First-principles data

When TaNbCo3Cu (R3m, rhombohedral) (+3% biaxial strain parallel to (0001)) is calculated with SG4, the density of states within about 0.2 eV of the Fermi energy is 1.135 states/eV per atom, the strain energy per atom is 28.82 meV/atom and the direction-averaged in-plane stress σip (positive for tension) is 11.90 GPa.

When VSiC2 (R3m) (on the lattice of MoSiC2) is calculated with HSE06, the density of states within about 0.2 eV of the Fermi energy is 0.344 states/eV per atom and the average Fermi velocity is 3.358 10⁵ m/s.

We ran PBEsol+SOC on CaCrF6 (R-3, rhombohedral) and found that its density of states within about 0.2 eV of the Fermi energy is 0.934 states/eV per atom, its largest local magnetic moment (spin contribution) is 1.885 μ_B and its maximum on-site orbital magnetic moment (absolute value) is 0.128 μ_B.

We ran optB86b-vdW on HfZrSnSe6 (R3, rhombohedral) and found that its density of states within about 0.2 eV of the Fermi energy is 0.138 states/eV per atom.

When BaPt2As (I-42d, tetragonal) is calculated with optB88-vdW (remark: doubtful), the density of states within about 0.2 eV of the Fermi energy is 0.314 states/eV per atom.

When CuZn2Ge (Pmm2, orthorhombic) is calculated with HSE06, the density of states within about 0.2 eV of the Fermi energy is 0.239 states/eV per atom and the average Fermi velocity is 10.31 10⁵ m/s.

We ran r2SCAN on fluorite-type CoSi2 (Fm-3m) and found that its density of states within about 0.2 eV of the Fermi energy is 0.325 states/eV per atom and its average Fermi velocity is 7.856 10⁵ m/s.

We ran HISS on VPt (Cmmm, orthorhombic) and found that its density of states within about 0.2 eV of the Fermi energy is 0.403 states/eV per atom and its average Fermi velocity is 4.946 10⁵ m/s.

We ran TASK on HgO (R3m) (on the lattice of CdO) and found that its density of states within about 0.2 eV of the Fermi energy is 0.062 states/eV per atom.

When Ta3Mo5 (Im-3m, cubic) is calculated with r2SCAN, the density of states within about 0.2 eV of the Fermi energy is 0.483 states/eV per atom.

When ZrHf3N4 (I4/mmm) is calculated with r2SCAN, the density of states within about 0.2 eV of the Fermi energy is 0.296 states/eV per atom.

We ran OFR2 on PdIn2 (R-3m, rhombohedral) and found that its density of states within about 0.2 eV of the Fermi energy is 0.386 states/eV per atom and its average Fermi velocity is 8.848 10⁵ m/s.